First-principles data

With SevenNet-0 (machine-learned potential), we obtain for a neutral C vacancy (next to 2 Ta, 2 Ti and 2 W) in Ta2WTiC4 [Cmmm] (32-atom cell, from the pure elements) a formation enthalpy of 0.1 eV.
With r2SCAN, we obtain for ZrHf2N [#65] a volume of 18 A^3/atom.